Computed values

CCHO* + O* → CCO* + OH* on Mo(111) by optB88-vdW//rev-vdW-DF2 (remark: not checked against measurements) -> energy of reaction with all species adsorbed separately 0.42 eV
otherwise H-covered Si(001)-2×1 with rebonded SB steps, reaction Si4H10(g) → Si2H5* + Si2H5* (dissociative adsorption) at two neighbouring rebonded atoms at a step's foot (bare Si and bare Si), 4.73 nm² cell by r2SCAN+rVV10 (remark: not checked against measurements) -> pre-reaction adsorption energy, negative when bound -0.69 eV, reaction energy from separated reactants to product -2.80 eV
peroxide defect formed by hole self-trapping (charge state +2) in amorphous In-Ga-Zn-O (In:Ga:Zn = 1:4:1), located within a few Å of an O atom contributing to the VBM, whose bonds were originally 1.82 and 1.91 Å to Ga and 2.10 Å to In, εF at the CBM, relative to the defect-free host by DD-PBE0 (remark: a learned potential made the glass; not checked against measurements, and a related check on crystals missed; one site in one model; includes a lasting rearrangement of the glass) -> E_form, charge state +2 4.87 eV
product complex of the gas-phase ligand exchange SiH3N(CH3)2 + Zn(C2H5)2 → SiH2(CH2CH3)(N(CH3)2) + ZnH(C2H5), spin multiplicity 1 by ωB97X-D3(BJ) -> r_Zn–H (bond formed during the reaction) 1.57 Å, Mayer bond order (MBO) of the Zn–H bond created during the reaction 0.97
clean (111)-oriented platinum surface, one impact of a neutral 6.8 eV Xe atom, approach at 45° from perpendicular, extrapolated incoming path passing two first-layer Pt atoms at 1.09 and 1.00 Å, target temperature 0 K, depth increasing inward from the highest host atom by r2SCAN molecular dynamics (remark: one trajectory, not a mean) -> projectile depth d(t = 1.3 fs) -4.34 Å, projectile depth d(t = 24 fs) -3.83 Å, projectile depth d(t = 44.4 fs) -3.37 Å, projectile depth d(t = 64.9 fs) -2.91 Å, projectile depth d(t = 85.7 fs) -2.46 Å, projectile depth d(t = 107.9 fs) -2.05 Å
reactant complex of the gas-phase reaction Hf(CH3)2Cp2 + HOSiH2OSiH2OH → Hf(OSiH2OSiH2OH)(CH3)Cp2 + CH4, singlet; path: proton relay through the neighboring OH; second reactant: a molecular model of a pair of neighbouring silanols; surface modeled: silica by ωB97X-D3(BJ) -> distance between the Hf and C atoms whose bond is broken in the reaction 2.28 Å, Mayer bond order of the reaction's scissile Hf–C bond 1.04, H-O distance (shorter bond that the reaction breaks) 0.96 Å, H-O Mayer bond order (shorter bond that the reaction breaks) 0.89, H-O distance (longer bond that the reaction breaks) 0.97 Å, H-O Mayer bond order (longer bond that the reaction breaks) 0.92
HfO2 in the tetragonal P42/nmc structure with Sc replacing 18.8% of the cations, charge-balanced by vacancies on 4.69% of the O sites, fully relaxed, single Hf26Sc6O61 SQS by r²SCAN (remark: the same calculation in r2SCAN+rVV10 missed its lab check; the tetragonal cell is distorted, and is tetragonal only on average; nearer to cubic than to tetragonal) -> direction-averaged clamped-strain static permittivity 24.4, smallest principal component of the clamped static dielectric tensor 22.2, intermediate principal static dielectric constant at constant strain 24.1, ε_max^S (static, largest principal value) 26.8
gas-phase reaction B(vinyl)Cl2 → BHCl2 + C2H2 by r2SCAN-D4//PBE0-D3(BJ) (remark: not checked against measurements) -> ΔH^‡(298 K), single step 247.3 kJ/mol
amorphous Ta2O5 with 4.7 OH/nm², reaction [C4H9S]* + Hf(NMe2)4 → NMe2* + [C4H9S]Hf(NMe2)3 (Hf(NMe2)4 = tetrakis(dimethylamido)hafnium) at a full inhibitor layer of butanethiol (bound by BuSH + OH* → C4H9S* + H2O; 3.1 per nm²), 1.27 nm² of surface per supercell by HSE06-D3(BJ)//r2SCAN+rVV10 (remark: not checked against measurements; one patch of a glass that a learned potential made; the slab has a lower form) -> reaction energy to the fully separated products, referenced to the separated reactants -0.02 eV
La,Ce-codoped m-HfO2 (P21/c), 12.5% La and 6.25% Ce per cation site, compensating V_O on 3.12% of O sites, fully relaxed, single Hf26La4Ce2O62 SQS by r2SCAN+rVV10 -> mean atomic charge of La from Bader analysis 2.15 e, mean atomic charge of Hf from Bader analysis 2.71 e, mean atomic charge of Ce from Bader analysis 2.38 e, mean atomic charge of O from Bader analysis -1.35 e
reactant complex of the gas-phase protolysis Co(acac)2 + N2H4 → Co(NH2NH)(acac) + Hacac, quartet; Hacac: acetylacetone (enol), acac: acetylacetonate by PBE0-D3(BJ)//ωB97X-D3(BJ) (remark: not checked against measurements) -> enthalpy change from the free reactants at 298 K -42.5 kJ/mol
electron-impact cracking of ZrOCl2 gas to ZrOCl⁺ + Cl + 2e⁻ by CCSD(T)//ωB97X-D3(BJ) (remark: not checked against measurements) -> thermochemical onset at 0 K 12.23 eV
B–O bond cleavage in B(OH)F-OSi(OH)3 (a borosilicate glass cluster model) by HF in aqueous solution, associative pathway, 3 additional explicit waters, etchant concentration 1 mol/L by r2SCAN-D4/SMD//B3LYP-D4 (remark: this method missed its lab check; the change with temperature is unreliable) -> base-10 logarithm of the per-bond Eyring rate in s⁻¹ at 80 °C and an etchant concentration of 1 mol L⁻¹ 5.9
fluorine interstitial at the Σ5 (310)[001] symmetric tilt GB in IrAl (CsCl structure type), ground-state solute position, one solute per 0.85 nm² of boundary by r²SCAN -> nearest Al neighbour distance from the F solute 1.80 Å, Bader partial charge of the F impurity atom -1.06 e, Voronoi atomic volume of segregated F 11.9 Å3
Al(N(CH3)2)2(acac)* dissociation into Al(N(CH3)2)2* and acac* on Al/Rh-terminated RhAl(110), acac: acetylacetonate by harmonic transition-state theory on rev-vdW-DF2 (remark: this method missed its lab check on barriers; the saddle has no imaginary mode on a rigid slab; the barrier may be too low, as DFT didn't follow the whole path; a much lower path may exist) -> lg(k_fwd/s⁻¹) at 200 °C 0.4, lg(k_fwd/s⁻¹) at 300 °C 2.9, lg(k_fwd/s⁻¹) at 400 °C 4.7, log10 of the reverse rate constant in s⁻¹ at 300 °C, per site at unit coverages 5.0, log10 of the probability of reaction per surface impingement from the gas at 300 °C -0.2
the aqueous cleavage of the Si-N bond of Si(NH2)3-NHSi(CH3)3 (a cluster model of SiCN) by F⁻, 3 further explicit waters, etchant at 1 mol/L, associative path by LC-ωPBE-D3(BJ)/SMD//B3LYP-D4 (remark: this method missed its lab check) -> ΔG of the product complex vs. separated reactants (25 °C) 23.4 kJ/mol
single Rh atom on free-standing ML 1T-HfS2 with a top-bottom S vacancy pair at the shortest possible separation by HSE06+rVV10 on r2SCAN+rVV10 geometries (remark: the same calculation in r2SCAN+rVV10 missed its lab check) -> adsorption energy at the most stable site, relative to the isolated atom (positive = bound) 6.35 eV, energy of the transition state for crossing the sheet, with the free atom as zero -4.56 eV, lowest-energy-site energy with respect to an adatom on the pristine monolayer -2.41 eV, relative energy of the pass-through transition state (zero: adatom on pristine sheet) -0.62 eV
reduced-density amorphous InGaZnO4 (ρ = 5.24 g cm⁻³), Ga atom (bonded to 4 O at 1.82 to 1.87 Å) (the 2nd highest in coupling of 3 such), quenched sample no. 4, free of defects by LAK on r2SCAN geometries (remark: such values missed their lab check; a learned potential made the glass) -> gallium-71 quadrupolar coupling C_Q 14.0 MHz
reaction Rh(Cp)* → Rh(cyclo[CCHCHCHCH])* + H* on Si-terminated MnP-type RhSi(011) (axes b < a < c) by RPBE//rev-vdW-DF2 (remark: this method puts whole depositions too far uphill) -> energy of reaction with all species adsorbed separately 0.83 eV
layered hexagonal Al0.67Sc0.33N doped with 8.33 cat% Y, held flat, wz (0001) in-plane lattice, ε∥ = -1%, 1 SQS, Al28Sc16Y4N48 by LDA (remark: not checked against measurements) -> unit-cell dimension a 3.277 Å, cell parameter c 4.465 Å
gas-phase dissociation CoOBr2⁺ (rearranged) → CoOBr⁺ (rearranged) + Br by ωB97M-V//ωB97X-D3(BJ) (remark: not checked against measurements; unsure, as CCSD(T) disagrees) -> ΔE of dissociation at 0 K 1.93 eV
interstitial F in a stack of amorphous HfO2 between TiN(001) electrodes, 1.7 Å from the electrode's outer plane at interface 1, 8.6×10¹³ per cm² by GGA-PBEsol (remark: one site in one model; includes a wider rearrangement of the stack; only its sign was checked against measurements) -> electron injection barrier shift (positive = EWF increase) 0.21 eV
wurtzite-type GaN with yttrium substituted on 33.3% of the cation sites, (0001) film, εxx = εyy = +1%, single SQS cell (Ga32Y16N48), lowest unconstrained switching pathway found, 48 f.u. switched by HSE06 on r2SCAN+rVV10 geometries (remark: not checked against measurements) -> polarization reversal barrier 48.4 meV per formula unit
the reaction CH3CCHCCH2* → CH2CCHCCH2* + H* on Si-terminated PtSi(011) (axes b < a < c) by harmonic transition-state theory on RPBE//rev-vdW-DF2 -> lg(k_fwd/s⁻¹) at 200 °C -4.1, lg(k_fwd/s⁻¹) at 300 °C -1.1, lg(k_fwd/s⁻¹) at 400 °C 0.9, log10 of the reverse rate constant in s⁻¹ at 300 °C, per site at unit coverages 5.8
gas-phase dissociative electron attachment e⁻ + GaCl2(dmp) → GaCl2⁻ + dmp, dmp: 3-dimethylaminopropyl by PBE0-D3(BJ)//ωB97X-D3(BJ) (remark: not checked against measurements) -> thermochemical onset at 0 K 1.05 eV
ligand-exchange reaction [Cu(H2O)4]⁺ + NH3 → [Cu(NH3)(H2O)2]⁺ + 2 H2O in aqueous solution by PBE0-D3(BJ)/SMD//B3LYP-D4 with 12 explicit outer waters (remark: the same calculation in ωB97M-V/SMD missed its lab check; the method's mean absolute error on like measurements is 2.2 log units) -> log₁₀ K_bind (25 °C) 6.5
solid Ga(C9H11F6N2O)(Me)2 (C9H11F6N2O has SMILES CN(C)CCN=C(C=C([O-])C(F)(F)F)C(F)(F)F), molecular crystal, space group P21/c, 4 formula units per primitive cell, hypothetical packing copied from the In analogue, an ordered model of a disordered crystal by r2SCAN-D4//rev-vdW-DF2 (remark: the same calculation in rev-vdW-DF2 missed its lab check on differences between like compounds) -> energy of sublimation in the static-lattice approximation 102.1 kJ/mol, subl. enthalpy (298 K) 96.0 kJ/mol, D4 dispersion contribution to the static sublimation energy 60.0 kJ/mol
gas-phase dissociative electron attachment e⁻ + AlH2(hmds) → AlH2⁻ + hmds, hmds: bis(trimethylsilyl)amido by r2SCAN-D4//ωB97X-D3(BJ) (remark: not checked against measurements) -> thermochemical onset at 0 K 3.55 eV
a free-standing (010) film of 6 cation layers cut from polar orthorhombic (Pca21) Hf0.5Zr0.5O2, polar axis c, Hf and Zr in alternate planes, with 2 × (O replaced by 2 F) on each face per 27 Å² cell by r2SCAN+rVV10 (remark: not checked against measurements; it may have no barrier to the lower form; only metastable) -> surface energy σ (mean of both faces, relative to the crystal and free HF and H2O at 0 K) -1.08 J/m2, energy above the monoclinic bulk (space group P21/c), with HF and H2O referenced to the free molecules at 0 K -259.0 meV per cation, reaction energy ΔEr of the pristine film with HF, releasing H2O, per O replaced by 2 F (negative if favourable) -2.718 eV, E − E_min (E_min: lowest energy found for this film) 65 meV per cation, absolute value of the vacuum-level discontinuity across the film 0.01 eV, ionisation energy minus that of the adsorbate-free film (taken from the bulk valence band edge, mean of both sides) 0.04 eV
single-layer GaSe stacked on polar single-layer Ga2Se3 with the α-In2Se3 structure, 1×1 on 1×1 unit cells, polar layer strained to match, value with its dipole toward GaSe minus value with it pointing away by rev-vdW-DF2 (remark: not checked against measurements) -> area-normalised change in total energy 1.07 meV Å⁻², shift of the electrostatic potential in the vacuum above relative to that in the vacuum below 2.106 V, atom-averaged electrostatic potential shift, GaSe minus polar layer 1.002 V
SrTiO3(001) (tetragonal phase, TiO2 termination, no adsorbates), etch step CH3F(g) → CH3 (on 1 O) + F (on 1 Ti) (CH3F breaking its C-F bond), periodic surface cell, 1.21 nm² in area by transition-state theory on HSE06-D3(BJ)//r2SCAN+rVV10 (remark: not checked against measurements) -> log10 r (r in s⁻¹ per free site) from the gas phase at 1 Torr, 25 °C -20.5, log10 r (r in s⁻¹ per free site) from the gas phase at 1 Torr, 250 °C -10.9, log10 r (r in s⁻¹ per free site) from the gas phase at 1 Torr, 600 °C -5.5, common logarithm of the elementary-step rate constant in s⁻¹ at 25 °C, referenced to the adsorbed state -19.7, common logarithm of the elementary-step rate constant in s⁻¹ at 250 °C, referenced to the adsorbed state -6.0, common logarithm of the elementary-step rate constant in s⁻¹ at 600 °C, referenced to the adsorbed state 1.3
gaseous Pb(OH)4, name: tetrahydroxolead by ωB97M-V without VV10//ωB97X-D3(BJ) -> dipole moment 0.02 D